r²SCAN+rVV10 predicts that monolayer phosphorene stacked on monolayer MgPSe3 has an interlayer binding energy of 15.10 meV Å⁻², a vdW gap width of 3.516 Å and an interlayer dipole step of 0.079 eV.
r²SCAN+rVV10 gives monolayer palladium disulfide stacked on monolayer zirconium disulfide an interlayer binding energy of 14.55 meV Å⁻², a vdW gap width of 3.219 Å and an interlayer dipole step of -0.129 eV.
r²SCAN+rVV10 predicts that monolayer platinum diselenide stacked on monolayer In2Se3-tet has an interlayer binding energy of 13.10 meV Å⁻², a vdW gap width of 3.487 Å and an interlayer dipole step of 0.053 eV.
r²SCAN+rVV10 predicts that monolayer PtTeS stacked on monolayer tungsten disulfide has an interlayer binding energy of 16.30 meV Å⁻², a vdW gap width of 3.362 Å and an interlayer dipole step of 0.119 eV.
r²SCAN+rVV10 gives monolayer zirconium triselenide stacked on monolayer copper tungsten sulfide an interlayer binding energy of 13.31 meV Å⁻², a vdW gap width of 3.39 Å and an interlayer dipole step of -0.071 eV.